Calculated properties

the surface step Ru(chd)(CO)* → Ru(CO)* + chd* on the Ru(10-15) surface (chd: 1,3-cyclohexadiene) was studied in harmonic transition-state theory on optB88-vdW//rev-vdW-DF2 (remark: the same calculation in rev-vdW-DF2 missed its lab check on barriers; an adsorbate's ring lies on the surface, and has nearly left its metal), where its log10 of the forward rate constant in s⁻¹ (200 °C) equals 6.8, its log10 of the forward rate constant in s⁻¹ (300 °C) equals 8.0 and its log10 of the forward rate constant in s⁻¹ (400 °C) equals 8.9.

the reaction Rh(hfac)(CO)2* → Rh(CF3C(O)CC(CF3)O)(CO)2* + H* on Rh(211) precovered with 5.6 Al per nm² (1.78 nm² cell, hfac: hexafluoroacetylacetonate) was studied in harmonic transition-state theory on rev-vdW-DF2 (remark: this method missed its lab check on clean surfaces' barriers; it may split as it lands; the barrier may be too low, as DFT didn't follow the whole path; may be too fast, as any rise to the separated fragments isn't counted), where its log10 of the forward rate constant in s⁻¹ (200 °C) equals -7.4, its log10 of the forward rate constant in s⁻¹ (300 °C) equals -3.6 and its log10 of the forward rate constant in s⁻¹ (400 °C) equals -1.0.

Within harmonic transition-state theory on r²SCAN+rVV10//rev-vdW-DF2, Mo(C6H6)2* dissociation into Mo(C6H6)* and C6H6* on O-precovered Mo(110) (11.4 O/nm²) (supercell area of 1.75 nm²) (remark: the same calculation in rev-vdW-DF2 missed its lab check on clean surfaces' barriers; includes a transfer of charge that depends on the cell, and is probably overstated; the layer has a lower arrangement that the search missed; the path may rise further; only an estimate, as no saddle converged) is found to have a log10 of the forward rate constant in s⁻¹ (200 °C) of 5.4, a log10 of the forward rate constant in s⁻¹ (300 °C) of 6.6 and a log10 of the forward rate constant in s⁻¹ (400 °C) of 7.5.

Ir(acac)(CO)2* → Ir(CO)2* + acac* on Ir(111) with 5.0 O per nm² preadsorbed (1.61 nm² cell, acac: acetylacetonate) was studied in harmonic transition-state theory on r²SCAN+rVV10//rev-vdW-DF2 (remark: the same calculation in rev-vdW-DF2 missed its lab check on clean surfaces' barriers; only an estimate, as no saddle converged; may be too fast, as any rise to the separated fragments isn't counted), where its log10 of the forward rate constant in s⁻¹ (200 °C) equals 2.3, its log10 of the forward rate constant in s⁻¹ (300 °C) equals 4.3, its log10 of the forward rate constant in s⁻¹ (400 °C) equals 5.6 and its log10 of the reaction probability per collision from the gas (300 °C, if the layer doesn't block it) equals 0.0.